Calculated properties

At the r2SCAN level, Cd substituting for Al (site 2 of 4) in ScHf3Al8 in Cm (1 in 24) shows an electronic density of states near the Fermi level (within about 0.4 eV) of 0.346 states/eV per atom.
At the LDA level, La2Co4SiGeN2 in Amm2, no. 38 shows a net magnetic moment μ of 0.19 μ_B/atom.